Simulation summary

polar orthorhombic Hf₀.₅Zr₀.₅O₂ with Ti substituting for 9.38% of the cations, fully relaxed, one Zr₁₅Hf₁₄Ti₃O₆₄ SQS, uniform switching through the tetragonal P4_2/nmc structure; GGA-PBEsol (remark: the same calculation in r2SCAN+rVV10 missed its lab check; real films switch at far lower fields); intrinsic coercive field from max. dE/dP along the path, forward switching: 10.9 MV/cm; E_c,int from the path's maximum slope, backward direction: 14.5 MV/cm
wurtzite GaN containing 41.7 at.% gadolinium relative to total cations, 0 GPa, one Ga₂₈Gd₂₀N₄₈ quasirandom supercell, spatially uniform +P to −P switching through P6_3/mmc; GGA-PBEsol (remark: the same calculation in r2SCAN+rVV10 missed its lab check; real films switch at far lower fields); intrinsic coercive field from max. dE/dP along the path, forward switching: 21.9 MV/cm; E_c,int from the path's maximum slope, backward direction: 23.6 MV/cm
polar orthorhombic HfO₂ with Ce substituting for 6.25% of the cations, (111) film, +3% biaxial strain, Hf₃₀Ce₂O₆₄ SQS cell, homogeneous polarization switching with polar and spacer layers interchanged; GGA-PBEsol (remark: the same calculation in r2SCAN+rVV10 missed its lab check; real films switch at far lower fields); intrinsic coercive field from max. dE/dP along the path, forward switching: 11.3 MV/cm; E_c,int from the path's maximum slope, backward direction: 11.1 MV/cm
w-AlN:(Ti,C) with Ti substituting 4.17% of cations and C substituting 4.17% of anions, 0 GPa, one Al₄₆Ti₂C₂N₄₆ quasirandom supercell, spatially uniform +P to −P switching through P6_3/mmc; GGA-PBEsol (remark: the same calculation in r2SCAN+rVV10 missed its lab check; real films switch at far lower fields); intrinsic coercive field from max. dE/dP along the path, forward switching: 24.0 MV/cm; E_c,int from the path's maximum slope, backward direction: 22.1 MV/cm
wurtzite GaN with Sc on 25% of the cation sites, with the dopants confined to every second basal plane, stress-free, Ga36Sc12N48 cell, uniform polarization reversal through the layered hexagonal structure; r²SCAN (remark: the same calculation in r2SCAN+rVV10 missed its lab check; real films switch at far lower fields); intrinsic coercive field from max. dE/dP along the path, forward switching: 31.4 MV/cm; E_c,int from the path's maximum slope, backward direction: 31.3 MV/cm
HfO₂:Ba (Pca2₁, 3.12% cation-site substitution, 1.56% of O sites vacant for charge balance), (001) film, +2% biaxial strain, Hf₃₁BaO₆₃ SQS cell, homogeneous polarization switching with polar and spacer layers interchanged; r²SCAN (remark: the same calculation in r2SCAN+rVV10 missed its lab check; real films switch at far lower fields); intrinsic coercive field from max. dE/dP along the path, forward switching: 18.5 MV/cm; E_c,int from the path's maximum slope, backward direction: 16.2 MV/cm
wz-AlN with La on 16.7% of all cation sites, added plane by plane to adjacent (0001) layers, stress-free Al₄₀La₈N₄₈ supercell, coherent polarization reversal via the layered hexagonal structure; r2SCAN+rVV10 (remark: this method missed its lab check; real films switch at far lower fields); intrinsic coercive field from max. dE/dP along the path, forward switching: 35.6 MV/cm; E_c,int from the path's maximum slope, backward direction: 35.4 MV/cm
Pca21-phase ZrO₂ doped with 3.12% Al and 3.12% Gd (cation-site basis) and containing 1.56% compensating O vacancies (O-site basis), fully relaxed, one Zr₃₀AlGdO₆₃ SQS, uniform switching through the tetragonal P4_2/nmc structure; r²SCAN (remark: the same calculation in r2SCAN+rVV10 missed its lab check; real films switch at far lower fields); intrinsic coercive field from max. dE/dP along the path, forward switching: 8.8 MV/cm; E_c,int from the path's maximum slope, backward direction: 7.4 MV/cm
wurtzite ZnO containing 50 at.% magnesium relative to total cations, (0001)-oriented film at +1% epitaxial strain, biaxial, one Zn₂₄Mg₂₄O₄₈ special quasirandom structure, uniform switching through the hexagonal layered (h-BN-type) phase; LDA (remark: the same calculation in r2SCAN+rVV10 missed its lab check; real films switch at far lower fields); intrinsic coercive field from max. dE/dP along the path, forward switching: 16.8 MV/cm; E_c,int from the path's maximum slope, backward direction: 16.8 MV/cm
Hf₀.₅Zr₀.₅O₂:Pb (Pca2₁, 3.12% cation-site substitution, 1.56% of O sites vacant for charge balance), fully relaxed, one Zr₁₆Hf₁₅PbO₆₃ SQS, uniform switching through the tetragonal P4_2/nmc structure; r²SCAN (remark: the same calculation in r2SCAN+rVV10 missed its lab check; real films switch at far lower fields); intrinsic coercive field from max. dE/dP along the path, forward switching: 11.8 MV/cm; E_c,int from the path's maximum slope, backward direction: 7.6 MV/cm
wurtzite GaN containing 8.33 at.% yttrium relative to total cations, (0001)-oriented film at +2% epitaxial strain, biaxial, one Ga₄₄Y₄N₄₈ special quasirandom structure, uniform switching through the hexagonal layered (h-BN-type) phase; r²SCAN (remark: the same calculation in r2SCAN+rVV10 missed its lab check; real films switch at far lower fields); intrinsic coercive field from max. dE/dP along the path, forward switching: 34.7 MV/cm; E_c,int from the path's maximum slope, backward direction: 34.6 MV/cm
polar orthorhombic (Pca21) Hf0.25Zr0.75O2 with Ge on 6.25% of the cation sites, stress-free, one quasi-random Zr23Hf7Ge2O64 cell, uniform polarization reversal through the tetragonal structure; GGA-PBEsol (remark: the same calculation in r2SCAN+rVV10 missed its lab check; real films switch at far lower fields); intrinsic coercive field from max. dE/dP along the path, forward switching: 7.8 MV/cm; E_c,int from the path's maximum slope, backward direction: 6.8 MV/cm
wurtzite AlN containing 16.7 at.% boron relative to total cations, (0001)-oriented film at -3% epitaxial strain, biaxial, one Al₄₀B₈N₄₈ special quasirandom structure, uniform switching through the hexagonal layered (h-BN-type) phase; LDA (remark: the same calculation in r2SCAN+rVV10 missed its lab check; real films switch at far lower fields); intrinsic coercive field from max. dE/dP along the path, forward switching: 51.7 MV/cm; E_c,int from the path's maximum slope, backward direction: 51.7 MV/cm
wurtzite Al₀.₆₇Sc₀.₃₃N containing 4.17 at.% indium relative to total cations, 0 GPa, one Al₃₀Sc₁₆In₂N₄₈ quasirandom supercell, spatially uniform +P to −P switching through P6_3/mmc; r²SCAN (remark: the same calculation in r2SCAN+rVV10 missed its lab check; real films switch at far lower fields); intrinsic coercive field from max. dE/dP along the path, forward switching: 14.3 MV/cm; E_c,int from the path's maximum slope, backward direction: 14.7 MV/cm
polar orthorhombic Hf₀.₅Zr₀.₅O₂ with Si substituting for 6.25% of the cations, zero external stress, one special quasi-random Hf₁₅Zr₁₅Si₂O₆₄ cell, domain-wall-free switching with interchange of the spacer and polar layers; GGA-PBEsol (remark: the same calculation in r2SCAN+rVV10 missed its lab check; another path to the same state is lower; real films switch at far lower fields); intrinsic coercive field from max. dE/dP along the path, forward switching: 8.2 MV/cm; E_c,int from the path's maximum slope, backward direction: 8.9 MV/cm
polar orthorhombic ZrO₂ with Ce substituting for 6.25% of the cations, (111) film, -1% biaxial strain, Zr₃₀Ce₂O₆₄ SQS cell, homogeneous polarization switching with polar and spacer layers interchanged; GGA-PBEsol (remark: the same calculation in r2SCAN+rVV10 missed its lab check; real films switch at far lower fields); intrinsic coercive field from max. dE/dP along the path, forward switching: 8.1 MV/cm; E_c,int from the path's maximum slope, backward direction: 8.3 MV/cm
polar orthorhombic HfO₂ with C substituting for 6.25% of the cations, zero stress, one Hf₃₀C₂O₆₄ SQS supercell, coherent switching, oxygen moving across the cation planes, Pbcm pathway; r²SCAN (remark: the same calculation in r2SCAN+rVV10 missed its lab check; real films switch at far lower fields); intrinsic coercive field from max. dE/dP along the path, forward switching: 34.2 MV/cm; E_c,int from the path's maximum slope, backward direction: 31.4 MV/cm
polar orthorhombic (Pca21) Hf0.5Zr0.5O2 with Si on 6.25% of the cation sites and uncompensated vacancies on 3.12% of the O sites, stress-free, one quasi-random Hf15Zr15Si2O62 cell, uniform polarization reversal through the tetragonal structure; r2SCAN+rVV10 (remark: this method missed its lab check; the polar phase is strongly distorted; real films switch at far lower fields); intrinsic coercive field from max. dE/dP along the path, forward switching: 14.8 MV/cm; E_c,int from the path's maximum slope, backward direction: 5.9 MV/cm
wurtzite GaN containing 4.17 at.% neodymium relative to total cations, 0 GPa, one Ga₄₆Nd₂N₄₈ quasirandom supercell, spatially uniform +P to −P switching through P6_3/mmc; r²SCAN (remark: the same calculation in r2SCAN+rVV10 missed its lab check; real films switch at far lower fields); intrinsic coercive field from max. dE/dP along the path, forward switching: 37.3 MV/cm; E_c,int from the path's maximum slope, backward direction: 37.4 MV/cm
polar orthorhombic (Pca21) Hf0.5Zr0.5O2 with Sc on 6.25% of the cation sites and compensating vacancies on 1.56% of the O sites, (001) film at -2% biaxial strain, one quasi-random Hf15Zr15Sc2O63 cell, uniform polarization reversal through the tetragonal structure; r2SCAN+rVV10 (remark: this method missed its lab check; real films switch at far lower fields); intrinsic coercive field from max. dE/dP along the path, forward switching: 11.7 MV/cm; E_c,int from the path's maximum slope, backward direction: 11.2 MV/cm
wurtzite Al0.67Sc0.33N with Ga on 16.7% of the cation sites, (0001) film at +2% biaxial strain, one quasi-random Al24Sc16Ga8N48 cell, uniform polarization reversal through the layered hexagonal structure; GGA-PBEsol (remark: the same calculation in r2SCAN+rVV10 missed its lab check; real films switch at far lower fields); intrinsic coercive field from max. dE/dP along the path, forward switching: 13.6 MV/cm; E_c,int from the path's maximum slope, backward direction: 13.5 MV/cm
polar orthorhombic (Pca21) ZrO2 with Gd on 6.25% of the cation sites and compensating vacancies on 1.56% of the O sites, (001) film at -1% biaxial strain, one quasi-random Zr30Gd2O63 cell, uniform polarization reversal with the polar and spacer layers swapping roles; r2SCAN+rVV10 (remark: this method missed its lab check; real films switch at far lower fields); intrinsic coercive field from max. dE/dP along the path, forward switching: 5.6 MV/cm; E_c,int from the path's maximum slope, backward direction: 4.9 MV/cm
wurtzite ZnO with Mg on 25% of the cation sites, with the dopants filling whole columns along c, stress-free, Zn36Mg12O48 cell, uniform polarization reversal through the layered hexagonal structure; GGA-PBEsol (remark: the same calculation in r2SCAN+rVV10 missed its lab check; real films switch at far lower fields); intrinsic coercive field from max. dE/dP along the path, forward switching: 16.0 MV/cm; E_c,int from the path's maximum slope, backward direction: 16.0 MV/cm
ZrO₂:Ba (Pca2₁, 6.25% cation-site substitution, 3.12% of O sites vacant for charge balance), zero stress, one Zr₃₀Ba₂O₆₂ SQS supercell, coherent switching, oxygen moving across the cation planes, Pbcm pathway; r²SCAN (remark: the same calculation in r2SCAN+rVV10 missed its lab check; real films switch at far lower fields); intrinsic coercive field from max. dE/dP along the path, forward switching: 14.9 MV/cm; E_c,int from the path's maximum slope, backward direction: 14.9 MV/cm